Calculated properties

HSE06-D3(BJ)//r²SCAN+rVV10 run on clean (001) surface of InAs in the β2(2×4) structure, neutral Ga atom on In's site, cell cross-section 2.96 nm² parallel to the surface (remark: r2SCAN+rVV10 missed its lab check) finished: E_seg (layer 6 → layer 2, fourfold site), negative if favorable = 0.15 eV, E_seg, 6th → 2nd atomic layer (3-fold site), negative if favorable = 0.12 eV, segregation energy from layer 6 to layer 4, negative if favorable = -0.02 eV
rev-vdW-DF2//r²SCAN+rVV10 run on GaAs (111)A (clean, 2x2 reconstruction), neutral Sb atom on As's site, cell cross-section 1.66 nm² parallel to the surface (remark: r2SCAN+rVV10 missed its lab check) finished: E_seg (layer 6 → layer 2, fourfold site), negative if favorable = -0.12 eV, E_seg, 6th → 2nd atomic layer (3-fold site), negative if favorable = -0.24 eV, segregation energy from layer 6 to layer 4, negative if favorable = -0.06 eV